Formula & Symmetry & Case & Theory & Remark & Result \\
\hline
Ti2AlN & P63/mmc & Nb-for-Al substitution (Nb_Al) & r²SCAN & - & Bader charge of Nb -0.83 e; magnetic moment of Nb 0 μB; relaxation volume 2.8 Å³; shortest Nb-Ti distance 2.83 Å; shortest Nb-Al distance 2.96 Å \\
SiH4* → SiH3* + H* on Rh(111) precovered with 11.9 F/nm² & - & A = 1.01 nm² & harmonic transition-state theory on rev-vdW-DF2 & this method missed its lab check on clean surfaces' barriers; an adsorbed state may be short-lived & log10 of the backward rate constant in s⁻¹ (300 °C, per site at unit coverages) 12.5 \\
octafluorocyclobutane adsorbed on amorphous Al2O3 with 7.2 F per nm² & - & molecularly adsorbed at 0.90 per nm² & rev-vdW-DF2//r²SCAN+rVV10 & not checked against measurements; one small patch, and a learned potential made the glass; the surface is metastable, as it has a lower form & adsorption energy (negative if bound) -0.40 eV \\
monoclinic HfO2 & P21/c & Lu-for-Hf substitution paired with a Zr-for-Hf substitution (Lu_Hf–Zr_Hf), charge 0, spin 1/2, about C1 symmetry, nucleus: Hf with 7 O at 2.04 to 2.20 Å, 2.11 Å from the atom with the most spin & HSE06 & the isotropic part lacks core polarization & isotropic ¹⁷⁷Hf hyperfine coupling a -19.9 MHz; axial ¹⁷⁷Hf hyperfine coupling b (A∥ = a + 2b) -0.77 MHz \\
octafluorocyclobutane adsorbed on bare GaN(10-10) & - & molecularly adsorbed at 1.01 per nm² & ωB97M-V//r²SCAN+rVV10 & not checked against measurements & adsorption energy (negative if bound) -0.58 eV \\
reaction W(C6H6)2* + O* → W(cyclo[CCHCHCHCHCH])(C6H6)* + OH* on W(110) & - & - & harmonic transition-state theory on rev-vdW-DF2 & this method missed its lab check on barriers; an adsorbate's ring lies on the surface, and has nearly left its metal & log10 of the backward rate constant in s⁻¹ (300 °C, per site at unit coverages) -26.5 \\
Si & - & substitutional Au impurity paired with interstitial Mn (Au_Si–Mn_i), charge +1, spin 3/2, about C3v symmetry, nucleus: Si with 4 Si at 2.35 to 2.42 Å and 1 Mn at 2.77 Å, 2.77 Å from the atom with the most spin, mean of 3 alike & PBEsol on HSE06 geometries & may be spin-contaminated; sensitive to the k-mesh; the isotropic part lacks core polarization & isotropic ²⁹Si hyperfine coupling a -2.68 MHz; axial ²⁹Si hyperfine coupling b (A∥ = a + 2b) -1.60 MHz \\
Si3Ge (P-4m2) doped with carbon to 3.8×10²⁰ cm⁻³ (1.04% of the silicon sites) & - & ordered alloy, periodic array of neutral dopants, site next to 4 Si, undoped r2SCAN lattice, site symmetry -42m, no SOC & LAK on r²SCAN geometries & not checked against measurements; another form is close in energy, and other methods may prefer it & band velocity relative to the undoped band's (corrected for the array's band folding, conduction band, at the level that one electron per dopant would reach) 1.02; spectral weight kept by the unfolded band (conduction band, at the level that one electron per dopant would reach) 96 %; share of the band on C (conduction band, at the level that one electron per dopant would reach) 0.1 %; share of the band on the replaced atom before doping (conduction band, at the level that one electron per dopant would reach) 0.4 % \\
In-Ga-O in the amorphous phase (In:Ga at. ratio 3:1) & - & O atom (bonded to 4 In; 2.60 Å from the defect) at interstitial H (charge -1; as H on metal; nearest metals In at 1.9 Å, In at 1.9 Å, In at 2.4 Å, In at 3.1 Å and In at 3.2 Å) & r²SCAN & such values missed their lab check; a learned potential made the glass; usually not the lowest form at this charge & quadrupole coupling C_Q of ¹⁷O -2.44 MHz; field-gradient asymmetry η 0.37 \\
In-Zn-O in the amorphous phase (In:Zn at. ratio 1:1) & - & In atom (bonded to 6 O; 3.09 Å from the defect) at interstitial H (charge +1; as a hydroxyl; nearest metals In at 2.6 Å, In at 2.7 Å, In at 2.7 Å, In at 2.8 Å and In at 2.9 Å) & r²SCAN & not checked against measurements; a learned potential made the glass; without the cell's charged background, about 0.2 eV higher per unit of positive charge; with the core hole its sign may differ & initial-state In 1s binding-energy shift (relative to its element's mean in the defect-free film) -0.20 eV; initial-state In 1s binding-energy shift (relative to the same atom without the defect) 0.03 eV \\
rutile SnO2 & P42/mnm & Re on Sn's site, in its lowest form at each charge & r²SCAN & not checked against measurements & relaxation volume (charge +1, Fermi level at the valence band top) -4.1 Å³; relaxation volume (charge +1, Fermi level at the conduction band bottom) 4.5 Å³ \\
ordered Hf0.5Zr0.5O2 & Pc & Mn-for-Hf substitution (Mn_Hf), polar orthorhombic phase, Hf and Zr in alternate (001) planes, charge -1, spin 2, about C1 symmetry, nucleus: Hf with 7 O at 2.04 to 2.28 Å, 3.69 Å from the atom with the most spin, mean of 2 alike & PBEsol on HSE06 geometries & - & net spin on the atom (in its Voronoi cell) 0.004 electrons \\
surface-hydroxylated m-ZrO2(-111) (4.5 OH_br/nm²) & - & N atom (bonded to 2 C) of intact adsorbed 1,2,4-triazole, adsorbed at an areal density of 0.75/nm² & r²SCAN+rVV10 & - & shortest bond length N-C 1.33 Å; longest bond length N-C 1.35 Å; height above the adsorbate-free surface's top heavy atom 3.0 Å \\
near-interfacial O_i defect in an a-ZrO2/a-Al2O3 stack & - & z = 2.7 Å into a-ZrO2 (z = 0 at interface 1), bonding neighbors: q = +2, 1 Al + 1 O, and q = -2, 3 Al & HSE06 & one site in one model; the defect moves or rebonds away from this site; its depth differs with its charge; this method missed its lab check & isotropic O-17 hyperfine coupling of the atom with the most spin (charge state +1) -45.5 MHz \\
2H-MoS2 & - & N-for-S substitution (N_S), total spin moment of 1 μB in the 0 charge state and 0 μB in the -1 charge state & HSE06 & such values missed their lab check & emission width at 0 K (electron capture at charge 0) 0.08 eV; emission width at 0 K (hole capture at charge -1) 0.07 eV \\
amorphous Ga-Zn oxide (Ga:Zn = 1:1) & - & Ga atom (bonded to 4 O at 1.80 to 1.87 Å) (the higher in coupling of 2 such), defect-free, quenched sample 7 & r²SCAN with semicore states & such values missed their lab check; a learned potential made the glass & quadrupole coupling C_Q of ⁷¹Ga -12.8 MHz \\
Cu & Fm-3m & Ti-F pair (Ti on Cu's site and F on Cu's site), 108-site supercell, 4.17 Å apart, on lattice sites 3.57 Å apart, sharing no host neighbours & r²SCAN & this method missed its lab check on indium's pairs in Cu and Ag & binding energy (positive if they attract) -0.062 eV \\
gaseous α-terpinene & - & name: 1-isopropyl-4-methyl-1,3-cyclohexadiene & binary-encounter-Bethe (BEB) theory on G0W0 levels//ωB97X-D3(BJ) & not checked against measurements & total electron-impact ionization cross section at 8 eV 0.0441 Å²; total electron-impact ionization cross section at 10 eV 0.523 Å²; total electron-impact ionization cross section at 12 eV 1.31 Å²; total electron-impact ionization cross section at 15 eV 4.02 Å²; total electron-impact ionization cross section at 20 eV 10.1 Å²; total electron-impact ionization cross section at 30 eV 19.0 Å² \\
orthorhombic Hf0.5Zr0.5O2 between W(001) electrodes with 6.0 more O per nm² & - & O atom (bonded to 2 W at 2.19 to 2.20 Å and 2 Hf at 2.23 to 2.25 Å; 2.6 Å from the defect's centre; 1.6 Å into the orthorhombic Hf0.5Zr0.5O2 from the electrode's outer plane that the polarization points away from) at an O vacancy (1.4 Å outside the electrode's outer plane that the polarization points away from) in a stack & r²SCAN ΔSCF & atoms' shifts narrowly missed their lab check; one small model of the interface; the stack has a lower, rebuilt form; atoms move off their sites; the defect has rebonded away from its first site; the shift's zero is unsure by a few tenths of an eV & core-level O 1s binding-energy shift (relative to the mean line 3 to 5.5 Å from the metal in the orthorhombic Hf0.5Zr0.5O2 without the defect) -0.30 eV \\
wurtzite ZnO & P63mc & Ir on Zn's site, net spin 0 μB at charge +3 and 1 μB at charge +2 & HISS & such values missed their lab check & vertical emission energy if radiative (electron capture at charge +3) 1.10 eV; vertical photoionization energy (hole release from charge +3) 2.36 eV \\
In-Zn-O in the amorphous phase (In:Zn at. ratio 1:2) & - & O atom (bonded to 5 Zn; 3.06 Å from the defect) at interstitial H (charge -1; as H on metal; nearest metals Zn at 1.7 Å, Zn at 1.7 Å, Zn at 2.6 Å, Zn at 2.7 Å and Zn at 2.9 Å) & HSE06 on r²SCAN geometries & such values missed their lab check; a learned potential made the glass; usually not the lowest form at this charge; includes a lasting rearrangement of the glass & quadrupole coupling C_Q of ¹⁷O 2.03 MHz \\
Ce-doped Zn2SnO4 (P4122) with 3.12% of the Zn sites substituted (7.7×10²⁰ cm⁻³) & - & r2SCAN cell dimensions of the dopant-free crystal, periodic neutral dopants on 4-coordinate sites with O ligands, spin-orbit effects excluded & r²SCAN & the same calculation in HSE06 missed its lab check; the relaxation didn't fully converge & calculated change in the band gap on doping (between the host-like band edges) 0.072 eV \\
wurtzite ZnO with Be on 25% of the cation sites & - & (0001) film at +3% biaxial strain, one quasi-random Zn36Be12O48 cell, uniform polarization reversal through the layered hexagonal structure & LDA & not checked against measurements & switching barrier 172.5 meV per formula unit; energy of the reversed state relative to the start, with the dopants left in place -2.4 meV per formula unit; spontaneous polarization (half the charge switched along c) 83.1 μC/cm² \\
amorphous InGaZnO_x (In/Ga/Zn molar ratio 3/1/1) & - & Zn atom (with a share of the trapped electrons; neighbours O at 1.94, 2.10 and 2.41 Å; nearest metal Ga at 2.43 Å; 2.78 Å from the defect) at interstitial H (charge -1; as a hydroxyl; nearest metals In at 2.6 Å, Zn at 2.8 Å, In at 2.8 Å, In at 2.9 Å and In at 3.0 Å) & r²SCAN ΔSCF & not checked against measurements; a learned potential made the glass; it may ionize in a larger cell; metals trap two of the electrons, and in HSE06 such forms are almost never as stable as charge +1; includes a lasting rearrangement of the glass; without the cell's charged background, about 0.2 eV higher per unit of positive charge & core-level Zn 2p binding-energy shift (relative to its element's mean in the defect-free film) 0.01 eV \\